DFT results

Ag4 F13 Ga2 Mg2 O1 (space group No. 1) (closely spaced impurity pair) was studied in LDA, where its net spin magnetic moment per cell equals 2 μB and its maximum spin magnetic moment on a single atom equals 0.552 μB.

Within r2SCAN+rVV10, a Mn atom occupying an In lattice site in In1 N1 (1 in every 18 substituted) is found to have a net spin magnetic moment per cell of 3.926 μB and a maximum spin magnetic moment on a single atom of 3.409 μB.

A neutral Ba interstitial in Ba3ScRu2O9 (space group P-3m1) (30-atom cell) was studied in HSE06, where its net spin magnetic moment per cell equals 0.000 μB and its maximum spin magnetic moment on a single atom equals 1.592 μB.

Within r2SCAN+rVV10, a neutral N vacancy defect (site 1 of 2) in As2 B5 N2 P1 (space group No. 8) (calculated in a cell of 30 atoms) is found to have a net spin magnetic moment per cell of 1 μB and a maximum spin magnetic moment on a single atom of 0.201 μB.

A Ga atom occupying a Ni lattice site in C4 N6 Ni1 (space group No. 136) (1 in every 4 substituted) was studied in PBEsol+SOC, where its net spin magnetic moment per cell equals 4.995 μB, its maximum spin magnetic moment on a single atom equals 1.477 μB and its max. abs. orbital moment on a single atom equals 0.129 μB.

Within r2SCAN, a neutral Mg-on-Hf antisite defect in Hf1 Mg2 O4 (space group No. 141) (calculated in a cell of 28 atoms) is found to have a net spin magnetic moment per cell of 1.999 μB and a maximum spin magnetic moment on a single atom of 0.365 μB.

A neutral O vacancy defect (site 6 of 7) in Cu3 Ge5 K2 O14 (space group No. 2) (calculated in a cell of 48 atoms) was studied in AM05 (remark: doubtful: the moment doesn't fit the electron count, so bands are partly filled on this k-mesh), where its net spin magnetic moment per cell equals 2.776 μB and its maximum spin magnetic moment on a single atom equals 0.524 μB.

A N atom occupying an O lattice site (4-fold site) in Li1 O2 (space group No. 14) (1 in every 32 substituted) was studied in PBEsol, where its net spin magnetic moment per cell equals 1 μB and its maximum spin magnetic moment on a single atom equals 0.214 μB.